First-principles data

LaCu2InO4 in C2/m (-2% biaxial strain in the (001) plane) was studied in DFT (PBE), where its maximum first-shell In–neighbour separation r$_{max}$ equals 2.257 angstrom and its out-of-plane strain ε$_{⊥}$ for the (001) orientation equals 2.408 %.

Within EAM (force field), B2 cobalt aluminide in Pm$\bar{3}$m (biaxially strained by -0.5% in the (110) plane) (remark: without LO-TO splitting) is found to have a top zone-centre optical mode of 388 cm⁻¹.